Calculated properties

Crystal, System, Functional, Remark, "Defect formation energy at the electrode Fermi level, referenced to N2 molecules [eV]"
N vacancy in a stack of monoclinic HfO2(010) between TiN(001) electrodes with 3.7 more O per nm², "topmost electrode plane facing the oxide at interface 1, 5 Ti ligands, Ns = 9.4×10¹³ cm⁻²", DFT-PBEsol, one site in one model; not checked against measurements, 2.39